Calculated properties

Compound & System & Method & Remark & Bader charge of Ge (one atom 2.6 Å from the defect's centre) [e] & Bader charge of Ge (mean over 2 atoms 2.7 Å from the defect's centre) [e] & Bader charge of Ge (mean over 3 atoms 3.0 Å from the defect's centre) [e] & Bader charge of Ge (mean over 2 atoms 3.9 Å from the defect's centre) [e] & Bader charge of Ge (mean over 6 atoms 4.1 Å from the defect's centre) [e] & Bader charge of Ge (one atom 4.9 Å from the defect's centre) [e] \\
\hline
germanium & defect pair of a single vacancy and P at a substitutional site, at the measured lattice, charge -1 & r²SCAN & the ground state's spin is unsure & 0.04 & 0.08 & 0.16 & 0.01 & -0.02 & -0.03 \\